beta-Si3N4 (space group P63/m), Ge on Si's site, charge -1, spin 1/2, about Cs symmetry, nucleus: Si with 4 N at 1.65 to 1.74 Å, 3.03 Å from the atom with the most spin, mean of 2 alike by r2SCAN on HSE06 geometries (remark: this charge is never the stable one; the isotropic part lacks core polarization) → ²⁹Si isotropic hf coupling (Axx + Ayy + Azz)/3 -41.0 MHz, anisotropic ²⁹Si hyperfine constant b (A∥ = a + 2b) -4.54 MHz
c-Si, cobalt–boron complex (Co_i–B_Si), charge 0, spin 1, about C3v symmetry, nucleus: Si with 4 Si at 2.35 to 2.37 Å, 4.4 Å from the atom with the most spin, mean of 6 alike by r2SCAN on HSE06 geometries (remark: the isotropic part lacks core polarization) → ²⁹Si isotropic hf coupling (Axx + Ayy + Azz)/3 -4.93 MHz, anisotropic ²⁹Si hyperfine constant b (A∥ = a + 2b) -0.67 MHz
α-quartz SiO2 (space group No. 154), vacancy–carbon complex (v_O–C_Si), charge -1, spin 1/2, about C1 symmetry, nucleus: Si with 5 O at 1.64 to 1.88 Å, 2.79 Å from the atom with the most spin by r2SCAN on HSE06 geometries (remark: the isotropic part lacks core polarization) → ²⁹Si isotropic hf coupling (Axx + Ayy + Azz)/3 -80.9 MHz, anisotropic ²⁹Si hyperfine constant b (A∥ = a + 2b) -3.95 MHz
4H-SiC, vacancy–arsenic complex (v_C–As_Si), 4H polytype, charge +2, spin 1/2, on the hexagonal site of C and the hexagonal site of Si, about C3v symmetry, nucleus: Si with 4 C at 1.87 to 1.93 Å, 5.33 Å from the atom with the most spin, mean of 6 alike by HSE06 (remark: the isotropic part lacks core polarization) → ²⁹Si isotropic hf coupling (Axx + Ayy + Azz)/3 -3.61 MHz, anisotropic ²⁹Si hyperfine constant b (A∥ = a + 2b) -0.24 MHz
sinoite (Si2N2O), vacancy–carbon complex (v_N–C_N), charge +3, spin 1/2, about C1 symmetry, nucleus: Si with 1 O at 1.61 Å, 2 N at 1.71 to 1.72 Å and 1 C at 1.81 Å, 1.81 Å from the atom with the most spin by DD-PBE0 on HSE06 geometries (remark: the isotropic part lacks core polarization) → ²⁹Si isotropic hf coupling (Axx + Ayy + Azz)/3 31.6 MHz, anisotropic ²⁹Si hyperfine constant b (A∥ = a + 2b) -0.99 MHz